{"compound": "Cu3In2", "space_group": "P-3m1", "method": "BEEF-vdW", "remark": "doubtful: it includes the strain energy of another functional's geometry", "E_form [eV atom⁻¹]": 0.1}
{"compound": "CoRuNi2", "space_group": "Pm", "method": "PET-OMat-S (machine-learned potential)", "polycrystalline transverse sound velocity [km s⁻¹]": 3.229, "Debye temperature Θ_D from the average sound velocity [K]": 472.7}